α-PbO2-type germanium(IV) oxide, (100) surface, 8.8-Å-thick slab; DFT-PBE; surface energy per unit area: 1.33 J m⁻²
InScN2 (Pna21), (010) surface, 10.6-Å-thick slab; DFT-PBEsol; surface energy per unit area: 1.53 J m⁻²
In2PSb (P3m1), (11-20) surface, 13.3-Å-thick slab; DFT-r2SCAN (remark: doubtful: it includes the strain energy of another functional's geometry); surface energy per unit area: 0.37 J m⁻²
GeSiC (Imm2), (010) surface, 6.8-Å-thick slab; rVV10 (remark: doubtful: it includes the strain energy of another functional's geometry); surface energy per unit area: 1.57 J m⁻²
LaNi2B2C (I4/mmm), (100) surface, 3.8 Å film; SevenNet-0 (machine-learned potential); surface energy per unit area: 1.24 J m⁻²
BaSrCuO3 (C2/m), (100) surface, 19.5-Å-thick slab; DFT-PBE; surface energy per unit area: 0.42 J m⁻²
TiRhCoAl (P4mm), (110) surface, 6.4-Å-thick slab; DFT-PBEsol; surface energy per unit area: 1.95 J m⁻²
MgSc2GeO6 (P21/c), (010) surface, 10.6-Å-thick slab; DFT (LDA) (remark: doubtful: it includes the strain energy of another functional's geometry); surface energy per unit area: 1.82 J m⁻²